Calculated properties

## monoclinic SnGeO4 (P2/c, #13)
r²SCAN results
formation energy: -1.81 eV atom⁻¹

## orthorhombic CuAcSe2 (Cmc2_1, #36)
r²SCAN results
formation energy: -1.54 eV atom⁻¹

## tetragonal Cr2TeSe (P4/mmm, #123)
r²SCAN results
calculated band gap: 0.00 eV

## AuSbTe (C2/c)
r2SCAN+rVV10 results
formation energy: -0.12 eV atom⁻¹

## wurtzite BP (P6_3mc, #186)
r2SCAN+rVV10 results
calculated density: 2.98 g/cm3
formation energy ΔE_cp relative to the most competing phases: 14 meV per atom
crystal binding energy relative to isolated atoms: 5.41 eV atom⁻¹
measured: BP (sphalerite, F-43m): density 2.9 g/cm³ (low-temperature form); BP (zincblende, F-43m): cohesive energy 5.2 eV per atom

## orthorhombic Ti2LuSi (Cmcm, #63)
r²SCAN results
V/N: 18.9 Å³ per atom

## tetragonal Pb3Pd5Rb (P4/mmm, #123)
r²SCAN results
V/N: 23.5 Å³ per atom

## 4-fold vacancy next to a single Ti atom in polar HfO2 (Δμ(O) = −3 eV)
VASP (PBEsol, Makov-Payne) results
first-electron trap depth: 1.87 eV
structural relaxation energy associated with the first electron: 1.01 eV
optical detrapping energy of the first captured electron: 2.88 eV

## orthorhombic AlInSiSe4 (I222, #23)
a fit to the RPA's screening (on r2SCAN's bands) results
screening wave vector: 1.13 Å⁻¹

## Si: the Si(001) surface with 1 Cl, 1 P, 1 Si and 2 H added, structure 867bf5
Our DFT code (PBEsol) results
energy relative to the starting structure: -3.47 eV

## tetragonal Ba2LiI5 (I4/mcm, #140), (211)-oriented surface
r2SCAN+rVV10 results
remark: perhaps lowered by a distortion
E_surf: 0.27 J/m^2

## orthorhombic CaBaSiSe2S2 (Pnma, #62)
r²SCAN results
V/N: 28.5 Å³ per atom

## trigonal LaF3 (P-3c1, #165), element: F, temperature: 800, vacancies: 0
PET-MAD corrected by r2SCAN, by classical dynamics results
remark: an upper limit
log10 tracer self-diffusion coefficient of fluorine at 800 K with no defects introduced (DFT-corrected force-field MD, value or upper bound): -7.35 cm²/s
log₁₀ σ_F (ionic, 800 K, perfect crystal, value or upper limit): -2.26 log₁₀ of S/cm

## cubic TiFeTe (F-43m, #216)
r2SCAN+rVV10 results
total magnetic moment per atom: 0.00 Bohr magnetons per atom

## tetragonal GaLiO2 (I4_1/amd, #141)
r²SCAN results
calculated density: 5.23 g/cm3
formation energy ΔE_cp relative to the most competing phases: 60 meV per atom
crystal binding energy relative to isolated atoms: 4.68 eV atom⁻¹
measured: GaLiO2 (phase not stated): density 4187 kg/m³ (single crystal, orthorhombic 2mm)

## solid solution of 5 mol% GaP in GaAs, Zn-doped at a level of 10^16 cm⁻³, grown under hydrogen (10^−2 bar, 700 °C, anion share 0.89) and thermally annealed at 500 °C
Our DFT code (r2SCAN) results
acceptor depth: 0.0233 eV
dopant chemical potential relative to saturation: -1.31 eV

## SrPo(BO3)2 (R-3)
r2SCAN+rVV10 results
total magnetic moment per atom: 0.00 Bohr magnetons per atom

## orthorhombic TaCdF7 (Imma, #74)
r²SCAN results
calculated density: 4.24 g/cm3
formation energy ΔE_cp relative to the most competing phases: 43 meV per atom
crystal binding energy relative to isolated atoms: 4.81 eV atom⁻¹

## PoOBr2 (P21/m)
r2SCAN+rVV10 results
total magnetic moment per atom: 0.00 Bohr magnetons per atom

## rhombohedral RhCoO3 (R-3, #148)
r²SCAN results
formation energy: -1.08 eV atom⁻¹

## FrPaO3 (Pm-3m)
r2SCAN+rVV10 results
V/N: 17.6 Å³ per atom

## BaLa2Al2Ge2 (Imm2)
r²SCAN results
total magnetic moment per atom: 0.00 Bohr magnetons per atom

## Pd3Au/Pd(111) under +1.5% strain at 120 °C
VASP (RPBE) results
d-band centre position E_d: -1.46 eV
minimum exchange energy with the second layer: 0.34 eV
metal–CO stretching frequency for on-top CO: 435 cm^-1
C–O stretching mode of atop-bound CO: 2065 cm^-1

## monoclinic Ti2Rb2O5 (C2/m, #12)
r²SCAN results
V/N: 16.6 Å³ per atom

## cubic CuLi3O2 (Pn-3m, #224)
rev-vdW-DF2 results
V/N: 9.2 Å³ per atom

## triclinic Bi4YO4Cl7 (P-1, #2)
HSE06+D3 results
calculated band gap: 4.00 eV

## NpSe2 (P4/nmm)
r²SCAN results
formation energy: -1.67 eV atom⁻¹

## tetragonal BeCuAgI4 (I-4, #82)
HSE results
calculated E_g (direct): 3.53 eV

## tetragonal HgPd2Mg3 (P4/mmm, #123)
r²SCAN results
calculated density: 7.80 g/cm3
formation energy ΔE_cp relative to the most competing phases: 2 meV per atom
crystal binding energy relative to isolated atoms: 2.86 eV atom⁻¹
density of states at the Fermi level: 0.32 per eV per atom

## TiN on 2.9 nm HfO2 and 0.4 nm SiO2, cap plane with 1 Al and 1 Y, contact plane with 1 Pt and 1 Ru
Tsu-Esaki tunnelling with the PBEsol/HSE06 barrier and PBEsol band mass results
log₁₀ of the gate current density J_g: -8.45 A/cm²

## GaIn3Sb4 at −0.5% strain
golden rule with model ε(q) on k·p from HSE with spin-orbit coupling, exact exchange interpolated by composition results
direct hole Auger coefficient Cp (log10): -26.39 cm⁶/s

## Na3BiS4 (P63/mmc)
r2SCAN+rVV10 results
formation energy: -0.92 eV atom⁻¹